Crystal & Symmetry & Case & Method & Remark & Result \\
\hline
Ti2Sn2S5Se3 & Cm & P substituting for S (site 3 of 4), 1 in 10 & HSE06 & doubtful: it includes the strain energy of another functional's geometry & energy of substitution 2.25 eV \\
TaRh(001) surface & P2/m, no. 10 & 18.1 Å thick & r²SCAN+SOC & - & density of electronic states g(E) within roughly 0.2 eV on either side of the Fermi level 0.869 states/eV per atom \\
Y$_5$Zn$_2$Bi & I4/mcm, no. 140 & - & HSE06 & - & density of electronic states g(E) within roughly 0.4 eV on either side of the Fermi level 0.618 states/eV per atom \\
CaNb$_6$Sn$_6$ & P6/mmm, no. 191 & substitutional In impurity at the Sn site (InSn) (site 1 of 3), 1 in every 12 substituted & rVV10 & doubtful: it includes the strain energy of another functional's geometry & energy of substitution 0.58 eV \\